EAM (force field) gives Ag$_{2}$Cu$_{3}$ in R$\bar{3}$m a bulk modulus of 113 GPa.
DFT-LDA predicts that Al6PAs3Sb2 in Pmm2 has a bulk modulus of 70 GPa.
GGA-PBEsol predicts that Ga2Al4PAs5 in P3m1 has a bulk modulus of 74 GPa.
Measurements on Ni (Fm-3m) find a bulk modulus of 186 GPa (isothermal). GGA-PBE predicts that fcc nickel has a bulk modulus of 196 GPa.
PET-OMat-S (machine-learned potential) predicts that NbCoAl$_{2}$ in P4/mmm has a bulk modulus of 156 GPa.
MACE-MPA-0+D3(BJ) (machine-learned potential) predicts that GaLuO$_{3}$ in R3c has a bulk modulus of 159 GPa.
MACE-MPA-0 (machine-learned potential) predicts that ordered Sn$_{0.3}$Ge$_{0.4}$Si$_{0.3}$ in Cm has a bulk modulus of 60 GPa.
MACE-MPA-0 (machine-learned potential) gives Mn2YNbO6 in Cc a bulk modulus of 102 GPa.
SevenNet-0 (machine-learned potential) gives Ga$_{2}$SiO$_{5}$ in Pnma a bulk modulus of 129 GPa.
PBEsol+D3(BJ) predicts that ordered In$_{0.5}$Al$_{0.5}$P in P3m1 (with the lattice vectors of InAlAs$_{2}$) has a bulk modulus of 48 GPa.
DFT-LDA predicts that ScBiSe$_{2}$Te in R3m has a bulk modulus of 45 GPa.
PET-OMat-S (machine-learned potential) predicts that PdFe in C2/m has a bulk modulus of 204 GPa.
WC gives AsCuS$_{2}$ in P3m1 a bulk modulus of 91 GPa.
SevenNet-l3i5 (machine-learned potential) gives GaY$_{3}$N$_{4}$ in P$\bar{4}$3m a bulk modulus of 119 GPa.
PET-OMAD-S (machine-learned potential) gives Ba$_{2}$GaSbO$_{6}$ in P4/mmm a bulk modulus of 136 GPa.
MACE-MPA-0 (machine-learned potential) gives Pb$_{2}$TiNbO$_{6}$ in Amm2 (remark: doubtful: it relaxed to a cell whose proportions differ from the given one's by over 8%) a bulk modulus of 89 GPa.
SevenNet-0 (machine-learned potential) gives Mn$_{5}$FeSn$_{2}$ in Amm2 a bulk modulus of 72 GPa.
r2SCAN+D3(BJ) gives ZrSSe in P3m1 a bulk modulus of 36 GPa.
MACE-MPA-0 (machine-learned potential) gives Co3IrSi4 in R3 a bulk modulus of 252 GPa.
PET-OMat-S (machine-learned potential) predicts that NbSiBi in P4/nmm has a bulk modulus of 110 GPa.
rigid-ion Morse (force field) predicts that ordered Ge$_{0.4}$Si$_{0.6}$O$_{2}$ in C2 has a bulk modulus of 64 GPa.
SevenNet-0 (machine-learned potential) predicts that ordered AgCl$_{0.5}$Br$_{0.5}$ in R$\bar{3}$m has a bulk modulus of 42 GPa.
In experiments on Pd (Fm-3m), the bulk modulus is 189 GPa (fcc, 293 K, adiabatic). EAM (force field) predicts that palladium (Pd) in Fm$\bar{3}$m has a bulk modulus of 195 GPa.
GGA-PBE gives ordered InP$_{0.25}$As$_{0.75}$ in I$\bar{4}$2m a bulk modulus of 51 GPa.
PET-MAD-S 1.6 (machine-learned potential) predicts that Nb3CN2 in P-3m1 has a bulk modulus of 243 GPa.
GGA-PBEsol predicts that cubic molybdic anhydride has a bulk modulus of 224 GPa.
MACE-MPA-0 (machine-learned potential) predicts that 2H-CuScO2 in P63/mmc has a bulk modulus of 139 GPa.
PBEsol+D3(BJ) gives ordered Ga$_{0.25}$Al$_{0.75}$N in P$\bar{4}$3m a bulk modulus of 208 GPa.
PET-OMAD-S (machine-learned potential) gives LaSb$_{2}$As$_{3}$ in P$\bar{6}$m2 a bulk modulus of 64 GPa.
PET-OMat-S (machine-learned potential) predicts that MoSiC2 in P3m1 has a bulk modulus of 206 GPa.
MACE-MPA-0+D3(BJ) (machine-learned potential) gives BaSc$_{2}$TiO$_{6}$ in Imm2 a bulk modulus of 123 GPa.
PET-OMat-S (machine-learned potential) gives ScRu$_{3}$C in Pm$\bar{3}$m a bulk modulus of 231 GPa.